Crystal, Space group, Theory, Remark, Heat of formation [eV per atom], lab value
Nb₂Mg₃O₈, No. 166, DFT (r2SCAN), -, -2.92, -
HgSe (mercury selenide), No. 136, PBEsol+D3, -, -0.15, "HgSe (α, F-43m): formation enthalpy = -58 kJ/mol (298 K, average of high-temperature measurements, third law vapour pressure)"
Mo₄Ti₃Ta, No. 47, rSCAN, doubtful: it includes the strain energy of another functional's geometry, -0.06, -
Au2CdSiS4, I-42m, r2SCAN+SOC, -, -0.38, -
Ni₂Co₂Cr, No. 12, DFT (r2SCAN), doubtful, 0.10, -
Cd2GeO4, I-42m, RPA@r2SCAN, -, -1.53, -
AlPS₄ (aluminum thiophosphate), No. 82, MS-PBEl, doubtful: it includes the strain energy of another functional's geometry, -0.57, -
PtFeSrP₂, No. 119, DFT-PBEsol, -, -0.81, -